At the r2SCAN meta-GGA level, Ni3InSn5 (space group P6/mmm) shows an ε2 at 0.5 eV excluding the intraband (Drude) term of 100, an ε2 at 0.75 eV excluding the intraband (Drude) term of 64, an ε2 at 1 eV excluding the intraband (Drude) term of 49, an ε2 at 1.25 eV excluding the intraband (Drude) term of 43, an ε2 at 1.5 eV excluding the intraband (Drude) term of 35 and an ε2 at 2 eV excluding the intraband (Drude) term of 21.